crystal  system  theory  remark  result
V_O defect in the TiN(001)–a-HfO2–TiN(001) sandwich  2.0 Å from the electrode's outer plane at interface 1, at a site bonded to 2 Hf + 1 Ti, 8.6×10¹³ per cm²  LAK  one site in one model  Bader electrons gained by the electrode from the defect 0.59
substitutional F on the O site in the TiN(001)/m-ZrO2(010)/TiN(001) metal–insulator–metal stack  2.0 Å from the electrode's outer plane at interface 1, at a site bonded to 1 Ti + 2 Zr, 9.2×10¹³ per cm²  r²SCAN  one site in one model  Bader electrons gained by the electrode from the defect 0.31; F–Zr bond length, the shortest bond of the F atom 2.09 Å; Bader charge of the F atom -0.81 e
interstitial N in a stack of amorphous HfO2 between TaN(001) electrodes with 4.8 extra O per nm²  1.6 Å from the electrode's outer plane at interface 1, 8.0×10¹³ per cm²  GGA-PBEsol  one site in one model  Bader electrons gained by the electrode from the defect -1.33; Bader charge of the N atom -1.39 e
an O vacancy in a stack of amorphous Al2O3 between Mo(110) electrodes with 6.2 more O per nm²  1.2 Å from the electrode's outer plane at interface 1, at a site bonded to 1 Al + 3 Mo, 8.9×10¹³ per cm²  HSE  one site in one model  Bader electrons gained by the electrode from the defect 1.09
Si_Zr in TiN(111)/o-Hf0.5Zr0.5O2/TiN(111) (O excess of 5.6 nm⁻²)  3.2 Å from the electrode's outer plane at interface 2, in the orthorhombic Hf0.5Zr0.5O2, at a site bonded to 6 O, 6.3×10¹³ per cm²  LAK  one site in one model  Bader electrons gained by the electrode from the defect 0.02; Bader charge of the Si atom 3.34 e
tungsten-electrode stack, W(110)/a-HfO2/W(110), with one oxygen vacancy  4.1 Å from the electrode's outer plane at interface 1, in the amorphous HfO2, at a site bonded to 4 Hf, 8.8×10¹³ per cm²  r²SCAN  one site in one model  Bader electrons gained by the electrode from the defect 0.69; shortest distance across the vacancy, Hf-Hf 3.58 Å
F on O's site in a stack of monoclinic HfO2(001) between Ti3AlC(001) electrodes  2.7 Å from the electrode's outer plane at interface 1, at a site bonded to 2 Hf + 1 Ti, 7.5×10¹³ per cm²  GGA-PBEsol  one site in one model; the defect moves or rebonds away from this site  Bader electrons gained by the electrode from the defect 0.11; Bader charge of the F atom -0.82 e